Sc at the Al position neighboring a N interstitial in w-aluminium nitride (charge +2, spin 1/2, about Cs symmetry, nucleus: Al with 4 N at 1.86 to 1.92 Å, 3.37 Å from the atom with the most spin, mean of 2 alike) was studied in PBEsol on HSE06 geometries (remark: the isotropic part lacks core polarization), where its a_iso(²⁷Al) equals 3.25 MHz and its ²⁷Al dipolar hyperfine coupling b (A∥ = a_iso + 2b) equals 0.38 MHz.